DFT results

monoclinic zirconium oxide, substitutional Au on the Zr site, charge 0, spin 1/2, about C1 symmetry, nucleus: Zr with 7 O at 2.05 to 2.29 Å, 2.12 Å from the atom with the most spin; DD-PBE0 on HSE06 geometries (remark: this charge is never the stable one; the isotropic part lacks core polarization); axial hyperfine parameter b of ⁹¹Zr (defined by A∥ = a + 2b): 0.64 MHz